compound  symmetry  system  functional  energy of substitution [eV]
Cd3STe2  Imm2, orthorhombic  substitutional phosphorus impurity at the sulfur site (PS), 1/5 substitution  GGA-PBEsol  1.90